Computed values

r2SCAN+rVV10, for the best-conducting or the mean polarisation gives KSe6Th2 (Immm) (remark: above a zero of ε1 at 2.55 eV that is too damped to count) a ħω_p of the lowest plasmon (most conductive polarisation or polarisation average) of 14.71 eV.
r2SCAN, for the best-conducting or the mean polarisation gives LiPbSb2 (P-3m1) a ħω_p of the lowest plasmon (most conductive polarisation or polarisation average) of 4.87 eV.
r2SCAN, for the best-conducting or the mean polarisation gives HfTiCH2 (P3m1) (wavelength: 633, thickness: 10) a ħω_p of the lowest plasmon (most conductive polarisation or polarisation average) of 21.09 eV.
r2SCAN+rVV10, for the best-conducting or the mean polarisation gives NaCu4S4 (P-3m1) a ħω_p of the lowest plasmon (most conductive polarisation or polarisation average) of 1.52 eV.